Calculated properties

formula & space group & case & experiment & functional & remark & result \\
\hline
rhombohedral Sn$_6$Si$_3$Ge & No. 160 & under 1.5 GPa & - & PBEsol & - & cell volume per atom 28.0 Å³/atom \\
tetragonal MgCd$_4$O$_5$ & No. 87 & (100) biaxial strain, ε = -1% & - & r2SCAN+rVV10 & - & theoretical bandgap energy 0.47 eV \\
cubic TiRuCoGa & No. 216 & under 2 GPa & - & r2SCAN & - & density of states N(E) averaged over approximately E$_F$ ± 0.2 eV 0.112 states/eV per atom \\
trigonal TlZnInCl$_6$ & No. 149 & - & - & PET-MAD-S 1.6 (machine-learned potential) & - & cell volume per atom 29.1 Å³/atom \\
rhombohedral VMo$_2$CrO$_6$ & No. 146 & - & - & PBEsol+SOC & - & density of states N(E) averaged over approximately E$_F$ ± 0.2 eV 0.467 states/eV per atom \\
trigonal Zn$_6$SSe$_4$Te & No. 156 & - & - & PBEsol & - & average electron effective mass 0.10 mₑ \\
rhombohedral WRu & No. 146 & - & - & LAK & - & density of states N(E) averaged over approximately E$_F$ ± 0.2 eV 0.824 states/eV per atom \\
InAl4N2As3 & I-4m2 & on the lattice of GaAl4N2As3 & - & r2SCAN & - & lowest Γ-point phonon frequency excluding acoustic modes (imaginary reported as negative) 41.92 cm⁻¹ \\
orthorhombic Pb$_4$SnS$_3$Se$_2$ & No. 44 & - & - & PBEsol & - & cell volume per atom 26.4 Å³/atom \\
monoclinic YScS$_2$ & No. 8 & - & - & r2SCAN & - & unit cell dimension a 6.456 angstrom; lattice parameter b 3.726 angstrom; lattice constant c 6.877 angstrom; ρ 4.185 g cm⁻³; average nearest-neighbour interatomic distance 2.631 angstrom; mean interatomic distance between sulfur and its 6 nearest neighbouring atoms 2.705 angstrom \\
trigonal Ca$_2$YS$_3$ & No. 164 & - & - & PBEsol & - & formation energy from the elements -2.20 eV per atom \\
TiAuGa & F-43m & - & - & PET-OMAD-S (machine-learned potential) & - & bulk modulus B$_0$ 127 GPa \\
ScYTl2Te3S & Pm & - & - & PBEsol & without LO-TO splitting & highest optical phonon frequency at Γ 248 cm⁻¹ \\
10H-SiC & No. 156 & +1% biaxial strain in (10$\bar{1}$0), no Poisson relaxation & unstrained SiC (wurtzite, P63mc): static permittivity 9.66 (six-layer hexagonal cell) & PBEsol & - & ε$_s$ 10.7 \\
rhombohedral In$_3$GaAlP$_5$ & No. 160 & - & - & PBEsol & - & average electron effective mass 0.10 mₑ \\
tetragonal PdPtNi$_8$ & No. 83 & - & - & PBEsol & - & bulk modulus B$_0$ 230 GPa \\